GGA-PBEsol run on Hf2Ni2Zn3 in C2/m, no. 12 finished: mean density of states in a window of roughly ±0.2 eV centred on E_F = 0.563 states/eV per atom